DFT results

Q: What does ωB97M-V/SMD//B3LYP-D4 with no outer waters give for [Sn(CH2N5)(OH)(H2O)2] in water (distorted seesaw, singlet, ligand bound by 1 ring N; ligand, in any protonation state: 5-aminotetrazolate)?
A: The q_IAO(Sn) is 1.08 e, the intrinsic atomic orbital charge on the 5-aminotetrazolate ligand is -0.66 e, the IAO charge on the hydroxide ligand is -0.59 e, the average IAO charge per water ligand is 0.08 e and the most positive H atomic charge (IAO) is 0.424 e.